formula	symmetry	case	functional	remark	result
tetragonal Ta4N5	No. 87	Ga-on-N substitution, most favorable crystallographically distinct site	DFT (r2SCAN)	not checked against measurements	solution energy of Ga relative to bulk Ga and N2 4.83 eV
the reaction AlI* → Al* + I* on Al/Rh-terminated RhAl(110) precovered with 7.9 P per nm²	-	1.01 nm² cell	r2SCAN+rVV10//rev-vdW-DF2	the same calculation in rev-vdW-DF2 missed its lab check on clean surfaces' barriers; the layer has a lower arrangement that the search missed; the surface itself rearranges; counts from the reactant's rearranged layer; the search may have missed a lower arrangement of the layer	E_TS − E(gas-phase reactant) -1.20 eV; difference in gas-referenced transition-state energy between the covered and clean surfaces (covered − clean) 1.92 eV
amorphous Ga-Zn-O with Ga:Zn = 2:1	-	Ga atom (bonded to 4 O and 1 H; to 4 O without the defect; 1.94 Å from the defect) at an O vacancy with two H 3.4 and 5.8 Å away (charge +2; as one H on metal and a hydroxyl; the missing O was bonded to 2 Ga and 1 Zn; the metals nearest to the vacant site are Ga at 1.7 Å, Ga at 2.0 Å, Zn at 2.2 Å, Ga at 3.3 Å and Zn at 3.4 Å)	DFT (r2SCAN)	such values missed their lab check; a learned potential made the glass; includes a lasting rearrangement of the glass; the sign means little, as η is near 1	⁷¹Ga quadrupole coupling C_Q (eQV_zz/h) 14.4 MHz; EFG asymmetry parameter η 0.92
H3PO4 + AlCl2(SbH2)(H2O) → P(O)(OH)2(OAlCl2(H2O)) + SbH3 in water	-	1 molar in pure water, molecules treated as undissociated, explicit solvent omitted	LC-ωPBE-D3(BJ)/SMD//B3LYP-D4	checked against only a few measurements	reaction free energy at 25 °C -109.7 kJ mol⁻¹
hexagonal IrAl3	No. 194	suspended 0.6 nm diameter [2-1-10]-oriented nanowire, modeled as a periodic Al6Ir2 cell of 8 atoms	DFT (r2SCAN)	not checked against measurements	energy ΔE above the bulk crystalline phase (T = 0 K) 1.283 eV/atom; (E − E_bulk)/A at 0 K (A the nominal surface area) 2.03 J/m²
surface step AlH3(N(CH3)3)* → AlH2(N(CH3)3)* + H* on the Al-terminated Ni2Al3(10-11) surface	-	-	optB88-vdW//rev-vdW-DF2	the same calculation in rev-vdW-DF2 missed its lab check	activation energy (E_a) relative to the adsorbed reactant state 0.49 eV; E_TS − E(gas-phase reactant) -1.54 eV
fluorinated monoclinic HfO2(-111), with 18.3 F per nm²	-	recoil ejection of HfF5 from the surface, kick along the outward normal to the group HfF5 as a whole with ligands that it shared with its neighbours, which has 3 Hf-O and 7 F-Hf bonds to the surface and whose Hf lies 1.78 Å below the highest atom, 1.31 nm² cell at 0 K	DFT (r2SCAN)	-	mean d_Hf-O to the surface prior to the kick 2.10 Å; mean d_F-Hf to the surface prior to the kick 2.22 Å; ⟨d(Hf-F)⟩ within the group before the kick 2.20 Å; net Bader charge on the group before the kick -0.86 e; Bader effective charge of the struck hafnium atom before momentum transfer 2.73 e; mean Bader charge ⟨q_Hf⟩ of its bonding partners before the recoil 2.70 e
zincite (ZnO)	-	vanadium-on-Zn substitution, charge state +1, 2 unpaired electrons, free-carrier scattering neglected, defect concentration 1 × 10²⁰ cm⁻³	r2SCAN + T-matrix and Boltzmann transport	this method missed its lab check on dopants that give free carriers; the defect's scattering is probably a little low; leaves out scattering by the defect's spin or reorientation	phonon thermal conductivity normal to the c-axis at 300 K 42.8 W/m·K; phonon thermal conductivity parallel to the c-axis at T = 300 K 45.5 W/m·K